first intermediate in the aqueous cleavage of the Si-O bond of Si(OSiH3)2(OH)-OSiH3 (a cluster model of SiO2) by acid hydrolysis with H3O⁺, 3 further explicit waters, etchant at 1 mol/L, associative path; at this point: adduct / ωB97M-V/SMD//B3LYP-D4 / Si-O WBO (bond to leaving group) 0.61 / intrinsic atomic orbital partial charge on the central silicon atom 1.88 e / leaving-oxygen IAO charge -1.03 e